DFT results

Task: estimate the LAK on r2SCAN geometries result for a Zn atom (bonded to 4 O; 2.55 Å from the defect) at interstitial H (charge +1; as a hydroxyl; nearest metals Zn at 2.6 Å, Ga at 2.7 Å, In at 2.7 Å, Zn at 2.7 Å and Zn at 2.8 Å) in a-InGaZnO₄ obtained at a quenching rate of 270 K ps⁻¹ (remark: such values missed their lab check; a learned potential made the glass).
Answer: quadrupole coupling C_Q of ⁶⁷Zn -35.7 MHz